Simulation summary

| compound | space group | case | experiment | functional | remark | result |
|---|---|---|---|---|---|---|
| Bi4S3Te3 | C2/m | - | - | r2SCAN+D4 | doubtful: it includes the strain energy of another functional's geometry | formation energy from the elements -0.32 eV per atom |
| MoWTe4 | - | Sc_Mo in a sheet, 1 out of 6 | - | PBE | - | E_vac − E_F 4.61 eV |
| MoWReO9 | P3m1, #156 | - | - | optB88-vdW | doubtful: the cell and its end members may not have kept one structure | E_mix (ref. W2MoO9 and Re2MoO9, both P-3m1) -4.908 meV per atom |
| TaHfC2 | R-3m, #166 | Cl_C, Cl doping level: 25% | - | r2SCAN+rVV10 | - | electronic density of states near the Fermi level (within about 0.4 eV) 0.426 states/eV per atom |
| ZnAl2O4 spinel | Fd-3m | neutral Al-on-Zn antisite, 28-atom cell, from the pure elements | - | MACE-MPA-0 (machine-learned potential) | - | energy of formation -2.32 eV |
| AlIn2GaTe4 | I222 | - | - | PBEsol | - | mass density 6.182 g/cm^3; average distance from each atom to its closest neighbor 2.862 Å; length of lattice vector a 6.859 Å; b-axis lattice constant 8.058 Å; unit-cell edge length c 8.133 Å; mean separation ⟨d⟩ between indium and its 4 closest neighbors 3.102 Å |
| CoCu2 | - | (001) film, about 11 Å thick | - | PBEsol | - | electronic density of states near the Fermi level (within about 0.2 eV) 0.895 states/eV per atom; electron spin polarization in an energy window around E_F -62.98 %; largest on-site spin moment 1.674 Bohr magnetons |
| Sn3HfTe6S2 | - | 2D sheet | - | r2SCAN | doubtful | mixing enthalpy ΔH_mix with respect to HfSn3S8 and HfSn3Te8 in the same 2D structure 5.018 meV per atom |
| Sb2Te3 | Pnma, #62 | 2D sheet, 1-layer | - | PET-OMat-S+D3(BJ) (machine-learned potential) | - | cleaving energy 0.43 J/m2 |
| zinc-blende AlAs | F-43m, #216 | - | smallest direct gap 3.0 eV (zincblende) | HSE06@PBE | - | calculated minimum vertical band gap 2.795 eV |
| LaY2LuO6 | P3m1 | - | - | r2SCAN | - | calculated largest gap near E_F 4.387 eV; calculated E_gap (HOMO-LUMO) 4.387 eV |
| SnGeSi2O8 | Cmmm, #65 | Bi_Ge, 1 out of 4 | - | PW91 | - | largest on-site spin moment 0.185 Bohr magnetons |